Simulation summary

- Tl2P2S6 [Immm]: AMSET without the carriers' screening of phonons (r2SCAN's bands fitted to HSE06's, with spin-orbit coupling) relative contribution of polar optical phonons to hole scattering in the pure crystal at 600 K 98 %, p-type power factor anisotropy at 600 K (AMSET, best-axis peak over worst-axis value at the same doping) 11.3, peak thermoelectric power factor (PF) for holes along the most favorable axis calculated with AMSET at 600 K 7.2 μW/(cm K²), p-type conductivity at p = 10¹⁹ cm⁻³ and 600 K (AMSET) 1 S/cm, AMSET carrier mobility at a p-type doping level of 10¹⁹ cm⁻³ and T = 600 K 1 cm2/V·s